Calculated properties

crystal & symmetry & method & remark & heat of formation [eV/atom] \\
\hline
K$_4$Cs$_4$TeSe$_3$ & I4mm & PET-OMat-S (machine-learned potential) & - & -1.1 \\
Al$_2$Ga$_3$InN$_3$AsP$_2$ & P1 & GGA-PBEsol & - & -0.3 \\
AuAgCs$_2$Te$_2$ & P$\bar{6}$m2 & DFT-LDA & doubtful: it includes the strain energy of another functional's geometry & -0.6 \\
Mg5Sn2 & Ibam & GGA-PBEsol & - & -0.2 \\